## alpha-Al2O3 [R-3c], Br on O's site, net spin 1 μB at charge 0 and 0 μB at charge -1
HISS + one-dimensional multiphonon theory with HSE06 coupling results
remark: one charge is never the lowest (negative U); near or past the s-wave limit, so it only shows fast capture; such values missed their lab check badly, and real capture can be far faster
electron capture cross section by direct multiphonon emission at 300 K for the defect in charge state 0: 9.2e-14 cm²